Computed values

| Compound | Symmetry | System | Functional | Remark | Result |
|---|---|---|---|---|---|
| amorphous InGaZnO4 | - | Ga atom (bonded to 4 O; 3.03 Å from the defect) at interstitial H (charge -1; as H on metal; nearest metals In at 1.8 Å, Zn at 2.0 Å, Ga at 2.9 Å, Ga at 3.0 Å and Ga at 3.2 Å) | LAK on r2SCAN geometries | such values missed their lab check; a learned potential made the glass; usually not the lowest form at this charge; includes a lasting rearrangement of the glass | quadrupole coupling C_Q of ⁷¹Ga -13.0 MHz |
| cubic intermetallic Al3Lu | Pm-3m | vacant Lu site | PBEsol + defect scattering theory | not checked against measurements | residual resistivity in the dilute limit 12.3 μΩ cm per at.% |
| orthorhombic Si2N2O | Cmc2_1 | complex formed by a substitutional P impurity at the Si site and H in an interstitial position, charge -1, spin 1/2, about C1 symmetry, nucleus: H with 1 N at 1.03 Å, part of the defect, 2.75 Å from the atom with the most spin | PBEsol on HSE06 geometries | this charge is never the stable one | isotropic ¹H hyperfine coupling a -0.20 MHz; axial ¹H hyperfine coupling b (A∥ = a + 2b) 2.28 MHz; net spin on the atom (in its Voronoi cell) 0.003 electrons |
| ZnO (zinc oxide) | - | substitutional H impurity at the O site, charge state +1, free-carrier scattering neglected, defect concentration 1 × 10²⁰ cm⁻³ | r2SCAN + T-matrix and Boltzmann transport | this method missed its lab check on dopants that give free carriers; the defect's scattering is probably a little low; rough, as an atom is too loosely held to be harmonic | mean phonon-defect scattering rate from the force-constant change alone (1.5 THz) 13 ns⁻¹; mean phonon-defect scattering rate from the force-constant change alone (2 THz) 94 ns⁻¹; mean phonon-defect scattering rate from the force-constant change alone (3 THz) 39 ns⁻¹; mean phonon-defect scattering rate from the force-constant change alone (4 THz) 52 ns⁻¹ |
| an isolated pair of neutral Y and Bi atoms | - | lowest electronic state found, head-on collision, by centre-of-mass energy | scalar-relativistic CCSD(T) | not checked against measurements; lacks spin-orbit coupling, which matters here | distance of closest approach (at 1 eV) 2.193 Å; distance of closest approach (at 3 eV) 2.089 Å; distance of closest approach (at 100 eV) 1.281 Å |
| amorphous In-Ga-O with In:Ga = 1:2 | - | O atom (bonded to 2 In and 2 Ga; 3.73 Å from the defect) at interstitial H (charge +1; as a hydroxyl; nearest metals Ga at 2.4 Å, Ga at 2.4 Å, Ga at 2.7 Å, Ga at 2.8 Å and Ga at 3.0 Å) | r2SCAN | such values missed their lab check; a learned potential made the glass; includes a lasting rearrangement of the glass | quadrupole coupling C_Q of ¹⁷O 3.68 MHz; field-gradient asymmetry η 0.23 |
| amorphous In-Ga-Zn oxide (In:Ga:Zn = 2:1:1) | - | O atom (neighbours In at 2.05 Å (which has 5 O), In at 2.06 Å (5 O), In at 2.17 Å (6 O); 2.97 Å from the defect) at an O vacancy (charge +1; the missing O was bonded to 3 In and 1 Ga; nearest metals In at 1.9 Å, Ga at 2.2 Å, In at 2.7 Å, In at 3.4 Å and In at 3.6 Å) | HSE06 on r2SCAN geometries | not checked against measurements; a learned potential made the glass; this form is never the stable one in HSE06 | isotropic ¹⁷O hyperfine coupling -64.5 MHz; principal ¹⁷O hyperfine value (smallest in size) -52.6 MHz; principal ¹⁷O hyperfine value (middle in size) -53.0 MHz; principal ¹⁷O hyperfine value (largest in size) -87.7 MHz |
| gas-phase reaction Zn(dmap)2 + H2O → Zn(OH)(dmap) + Hdmap | - | dmap: 1-dimethylamino-2-propoxo | PBE0-D3(BJ) | - | magnitude of the transition state's imaginary frequency 562 cm-1; O-H distance in the transition state (breaking bond) 1.151 Å; Zn-O distance in the transition state (breaking bond) 2.160 Å; O-H distance in the transition state (forming bond) 1.279 Å; Zn-O distance in the transition state (forming bond) 2.065 Å |